crystal & symmetry & case & theory & remark & concentration of defects at which the phonon thermal conductivity at room temperature falls by 10% [cm^-3] & concentration of defects at which the phonon thermal conductivity at room temperature falls by 50% [cm^-3] \\
\hline
ZnInGaO$_4$ & R3m, #160 & substitutional Fe on the In site, ordered structure, charge state +1, 4 unpaired electrons, phonon-carrier scattering neglected, directionally averaged & PBEsol (partly with r²SCAN force constants) + T-matrix and Boltzmann transport & the same calculation in r2SCAN missed its lab check on dopants that give free carriers; the defect's scattering is probably a little low; leaves out scattering by the defect's spin or reorientation; the change in the bonds probably reaches beyond the atoms calculated; the real, disordered material conducts heat much less well & 2.7e+19 & 5e+20 \\
wurtzite BeO & P63mc & Ga on Be's site, charge -1, no free-carrier scattering, averaged over directions & r²SCAN + T-matrix and Boltzmann transport & this method missed its lab check on dopants that give free carriers; the defect's scattering is probably a little low & 3.4e+18 & 3.9e+19 \\